compound & symmetry & functional & remark & result \\
\hline
Si/Ge0.875Sn0.125 on Ge(110) & - & HSE06 + spin-orbit coupling & - & electron barrier from the first layer into the second 0.255 eV; hole barrier from the first layer into the second -0.835 eV; calculated first layer's gap 0.845 eV; calculated second layer's gap 0.266 eV \\
cubic LaSb(100)/rock-salt KH(100) stack & - & r²SCAN+rVV10 with HSE06 band edges & this method failed a lab check: a barrier's change between two metals on one substrate & electron barrier 1.18 eV; hole barrier 3.33 eV \\
hexagonal NiSb(10-10)/monoclinic HfO$_2$(10-1) stack, lattice match 2 & - & r²SCAN+rVV10 with HSE06 band edges & this method failed a lab check: a barrier's change between two metals on one substrate & electron barrier 2.28 eV; hole barrier 3.38 eV \\
cubic KMgF$_3$(110)/hexagonal InGaO$_3$(11-20) & - & r²SCAN+rVV10 & - & work of separation 1.08 J/m²; shortest distance across 1.90 Å; interface dipole 0.939 eV \\
fluorite CaF$_2$(111)/rock-salt LiF(100) & - & r²SCAN+rVV10 & - & work of separation 0.351 J/m²; shortest distance across 1.95 Å; interface dipole 0.167 eV \\
TaNb$_6$W$_3$ & P2$_1$/m & r2SCAN & - & shear modulus 51 GPa; Young's modulus 141 GPa \\
cubic GaAs(100) on an orthorhombic OsP$_2$(101) substrate & - & r²SCAN+rVV10 with HSE06 band edges & - & valence offset (film less substrate) -0.0695 eV; conduction offset (film less substrate) -0.140 eV \\
CoSi$_2$ in contact with ZnS(110) & - & r2SCAN & - & interface energy 1.61 J/m² \\
Pmmn Ag3Sn(001) on Fm-3m MgO(100) & - & r²SCAN+rVV10 with HSE06 band edges & this method failed a lab check: a barrier's change between two metals on one substrate & electron barrier 3.49 eV; hole barrier 3.20 eV \\
Fm-3m NaBr(100) on F-43m InP(100) & - & r²SCAN+rVV10 & - & work of separation 0.511 J/m²; shortest distance across 2.94 Å; interface dipole -1.03 eV \\
hexagonal YGa$_2$(10-11)/perovskite CaSnO$_3$(001) stack & - & r²SCAN+rVV10 with HSE06 band edges & this method failed a lab check: a barrier's change between two metals on one substrate & electron barrier 0.185 eV; hole barrier 4.02 eV \\
monoclinic Al$_2$O$_3$(100)/hexagonal CuAlO$_2$(10-10) & - & r²SCAN+rVV10 & - & work of separation 0.825 J/m²; shortest distance across 1.87 Å; interface dipole 0.0239 eV \\